initial complex of ReCl₅ with SiH₂I₂ on the gas-phase ligand-exchange pathway to ReCl₄I + SiH₂ClI, on the triplet surface by ωB97X-V -> Si-Cl distance (bond that the reaction forms) 3.39 Å, Si-Cl Mayer bond order (bond that the reaction forms) 0.05
SiCl₂I₂ adsorbate on a Ni/Si-terminated NiSi(010) slab (bulk axes b < a < c) by rev-vdW-DF2 -> shortest bond from adsorbate I to surface Ni 2.64 Å, shortest bond from adsorbate I to surface Si 2.88 Å, Cl-Si bond length within the adsorbate 2.06 Å, longest Si-I bond length within the adsorbate 2.60 Å
antipolar orthorhombic (Pbca) ZrO₂ doped with 6.25 cat.% Nd, charge-compensated by oxygen vacancies on 1.56% of the O sites, lattice-matched to the polar phase's (111) plane under -2% biaxial strain, own minimum-energy orientation, cation disorder from a single Zr₃₀Nd₂O₆₃ SQS by r²SCAN+rVV10 (remark: not checked against measurements) -> energy relative to the polar Pca21 film -5.6 meV per formula unit
near-interface Ge dangling bond with three Ge back-bonds at HfO₂/Ge(001), 0.7 Å into the Ge from interface 2, the lower (001) face of Ge against HfO2, total charge 0, reaction: Ge-H → bare Ge + H on a nearby anion by RPBE + transition-state theory with a kT/h prefactor (remark: one path at one site in one model; not checked against measurements) -> log10 of the zero-point-corrected forward rate per second (at 125 °C) 9.4, log10 of the zero-point-corrected forward rate per second (at 400 °C) 11.0, log10 of the zero-point-corrected reverse rate per second (at 125 °C) 1.5, log10 of the zero-point-corrected reverse rate per second (at 400 °C) 6.4
cleavage of the Si–Ge bond by aqueous OH⁻ in the Si(GeH₃)(OH)₂-GeH₃ cluster model of SiGe, 2 extra explicit H2O, [etchant] = 1 M, associative pathway by B3LYP-D4/C-PCM (remark: this method missed its lab check; ωB97M-V's barriers for Ge and SiGe are far above those from measured etch rates) -> Gibbs energy rise at 25 °C (between the two points that set ωB97M-V's barrier) 62.9 kJ/mol
InGaZnO₄ (P2/m), magnesium replacing zinc paired with an interstitial fluorine atom, no cation disorder, net spin moment 2 μB in charge state +1 and 1 μB in charge state 0, charge state 0 being a metastable configuration by HISS (remark: the same atoms are lower as another defect; the spin is unsure; this method missed its lab check) -> transition level above valence band (+1/0) 0.92 eV, transition level below conduction band (+1/0) 3.13 eV
V_N near the a-Al₂O₃/a-Si₃N₄ interface, depth 3.1 Å from interface 2 into amorphous Si₃N₄, site bonded to 3 Si, EF at VBM(a-Si₃N₄), relative to gas-phase N₂ molecules by HSE06 hybrid DFT (remark: one site in one model; the carrier is trapped on other atoms nearby; not checked against measurements) -> formation energy (charge +2) 1.01 eV
amorphous Ga-Zn-O with Ga:Zn = 2:1, O atom (bonded to 2 Ga and 1 Zn at 1.83 to 2.02 Å), pristine structure from quench run 7 by r²SCAN with semicore states (remark: such values missed their lab check; a learned potential made the glass) -> quadrupole coupling C_Q of ¹⁷O 5.06 MHz